Calculated properties

Task: estimate the DFT (r2SCAN) result for an O atom (bonded to 2 Ga and 1 Zn; to 3 Ga without the defect; 2.70 Å from the defect) at an O vacancy (charge +2; the missing O was bonded to 1 In, 1 Ga and 2 Zn; nearest metals Zn at 2.1 Å, Zn at 2.3 Å, In at 2.5 Å, Zn at 3.0 Å and Ga at 3.1 Å) in a-InGaZnO4 obtained at a quenching rate of 3 K ps⁻¹ (remark: not checked against measurements; a learned potential made the glass; includes a lasting rearrangement of the glass; without the cell's charged background, about 0.2 eV higher per unit of positive charge; with the core hole its sign may differ).
Answer: O 1s XPS binding energy shift (initial-state approximation) referenced to the mean of all O sites in the defect-free film 0.34 eV and O 1s binding energy shift in the initial-state approximation, relative to the same atom without the defect 0.53 eV

Q: What does B2GP-PLYP-D3(BJ)//ωB97X-D3(BJ) give for the gas-phase electron-impact dissociative ionization e + C2H5 → CH3⁺ + CH2 + 2e (parent molecule: ethyl radical) (remark: not checked against measurements)?
A: The thermochemical threshold Eth(0 K) is 13.96 eV.

Task: estimate the PBEsol (partly with r2SCAN force constants) + T-matrix and Boltzmann transport result for Re on Ge's site in diamond-cubic Ge [Fd-3m] (charge -1, no free-carrier scattering) (remark: the same calculation in r2SCAN missed its lab check on dopants that give free carriers; the host's gap nearly or wholly closes in this functional).
Answer: kL (300 K, defect conc. 1e17 cm⁻³) 49.8 W/(m·K), kL (300 K, defect conc. 1e18 cm⁻³) 49.3 W/(m·K), phonon contribution to the thermal conductivity at 300 K with 1 × 10¹⁹ defects per cm³ 45.0 W/(m·K), phonon thermal conductivity at 300 K and a defect density of 1 × 10²⁰ cm⁻³ 31.2 W/(m·K) and lattice part of the thermal conductivity at 300 K with 1 × 10²¹ defects per cm³ 13.8 W/(m·K)

Q: What does LAK ΔSCF on r2SCAN geometries give for an O atom (neighbours Zn at 1.92 Å (which has 4 O), Zn at 2.02 Å (4 O), Zn at 2.07 Å (4 O), In at 2.16 Å (5 O)) in amorphous InZnO_x (In/Zn = 1/1) (undefected host, quenched structure no. 1) (remark: not checked against measurements; a learned potential made the glass)?
A: The XPS chemical shift ΔEb of the O 1s level relative to its mean in the defect-free film is 0.40 eV.

Task: estimate the one-shot HSE06 on r2SCAN+rVV10 orbitals and geometries result for a slab model of the orthorhombic Pca21 HfO2 (110) surface (free-standing, 8 cation layers) ([001] polar axis, nitrogen replacing surface oxygen, 1 × (2 N for 3 O) per face per 36 Å²) (remark: not checked against measurements).
Answer: specific surface energy (mean of both faces, relative to the crystal and free NH3 and H2O at 0 K) 3.5 J m-2, energy with respect to the bulk monoclinic (P21/c) phase and isolated NH3 and H2O molecules at 0 K 1065.1 meV per cation, parent-crystal ΔE vs. bulk monoclinic (P21/c) 71.9 meV per cation, total energy change from the clean film per replacement of 3 O by 2 N, with NH3 uptake and H2O release (exothermic if negative) 4.138 eV and ionization energy shift with respect to the bare film (referenced to the bulk band edge, average of both faces) -0.12 eV

Task: estimate the r2SCAN-D4//PBE0-D3(BJ) result for the gas-phase reaction TaI5 + H2 → TaHI4 + HI (remark: not checked against measurements; the saddle lies below the separated products).
Answer: apparent enthalpy barrier of the single step at 298 K, relative to infinitely separated reactants 82.2 kJ mol⁻¹

Q: What does DFT-PBEsol give for the band of the O-H stretch of OH bonded to Si (one mode per cell) at the reacting site after the step O-HfCl3* + N2H4 → O-HfCl2(NHNH2)* + HCl (earlier: HfCl4 binds at O-H and loses Cl as HCl) on α-cristobalite SiO2(101) with 4.9 single silanols per nm² (1.6 nm² cell) (remark: not checked against measurements; the product may have lower forms)?
A: The out-of-plane IR intensity per cell is 1.7 km/mol.

Task: estimate the LAK + defect scattering theory result for Cl on Si's site in ZrSi2 [Cmcm] (the 4c Si site whose nearest neighbor is Si at 2.60 Å) (remark: not checked against measurements).
Answer: average residual resistivity per at.% over crystal directions, dilute limit 54.3 μΩ cm per at.%

Q: What does binary-encounter-Bethe (BEB) theory on Hartree-Fock orbitals with an ωB97M-V threshold give for gaseous MoOS (name: oxosulfidomolybdenum) (remark: not checked against measurements; Hartree-Fock's electronic state may differ from DFT's)?
A: The σ_ion (total, electron impact, 70 eV) is 9.47 Å², the σ_ion (total, electron impact, 100 eV) is 9.18 Å², the σ_ion (total, electron impact, 200 eV) is 7.32 Å², the σ_ion (total, electron impact, 500 eV) is 4.33 Å² and the σ_ion (total, electron impact, 1000 eV) is 2.64 Å².

Task: estimate the r2SCAN+rVV10 result for the reaction C5H13O2Si* + H2O → C5H14O3Si + H* at a full inhibitor layer of trimethoxy(propyl)silane (bound by Si(nPr)(OMe)3 → SiC5H13O2* + CH2O* + ½ H2; 2.0 per nm²) on bare W(110) (1.48 nm² cell) (remark: this method missed its lab check on layers' densities and losses; other bonds change too; the reference surface relaxed to a lower form).
Answer: energy of the adsorbed products relative to the separated reactants -0.54 eV, reaction energy to the fully separated products, referenced to the separated reactants 0.26 eV and reaction energy for desorption of the gaseous product 0.81 eV

Task: estimate the r2SCAN+rVV10 result for one Mg atom on free-standing monolayer 1H-WSe2 with O in place of one Se of the upper face (where it lands from above, in a periodic sheet of 81 atoms).
Answer: highest occupied eigenvalue aligned to the electrostatic vacuum potential on the atom's side -4.38 eV and absolute LUMO level on the vacuum scale, atom side -3.72 eV

Task: estimate the RPBE//rev-vdW-DF2 result for dissociation of adsorbed SiCH3 into adsorbed CH3 and an adsorbed Si atom on Si-terminated NiSi2(111).
Answer: activation barrier relative to the adsorbed reactant 1.10 eV

Q: What does ωB97M-V//ωB97X-D3(BJ) give for loss of H2O⁺ from gaseous SiH2(OH2)⁺ to leave neutral SiH2 (remark: not checked against measurements)?
A: The dissociation energy at 0 K is 5.67 eV.

Task: estimate the ωB97X-D3(BJ) result for gaseous BH(OH) (name: hydrido(hydroxo)boron).
Answer: net Hirshfeld charge on the B atom 0.10 e, charge from Hirshfeld population analysis on the lone H bound to the central B -0.05 e, Hirshfeld charge on the hydroxyl group -0.05 e, Hirshfeld spin on B 0.79, Hirshfeld ρs of the terminal H at the central B 0.09 and OH ligand Hirshfeld spin population 0.12

Task: estimate the ωB97X-D3(BJ) result for gaseous AsF2 (name: arsenic difluoride).
Answer: zero-point vibrational energy (ZPVE) 0.105 eV

Task: estimate the r2SCAN+rVV10 result for a single Cu adatom on Si-substituted Mo(110) (Si in 1/4 of the top layer) (remark: not checked against measurements; the added element's arrangement is assumed).
Answer: adatom migration barrier for hopping in the most favourable direction 0.404 eV and surface exchange barrier 0.799 eV